Task: estimate the PBEsol result for MoV2Ti(110) in F-43m (4.3 Å thick layer).
Answer: surface formation energy 2.48 J/m^2

Task: estimate the HISS result for the (100) surface of AgIn4 in I4/m (6.9 Å film).
Answer: work function Φ 4.27 eV

Q: What does r²SCAN give for Ti4GaS8 in F-43m?
A: The cell length a is 9.969 angstrom, the crystal density is 3.471 g cm⁻³, the nearest-neighbor distance averaged over all atoms is 2.342 angstrom and the minimum interatomic distance is 2.286 angstrom.

Q: What does r²SCAN give for Ta substituting for In in PdIn in Pm-3m (1 in 16)?
A: The cell length a is 3.267 angstrom, the average bond length at the dopant site (8 nearest neighbors) is 2.722 angstrom and the volumetric strain based on volume per atom is 0.082 %.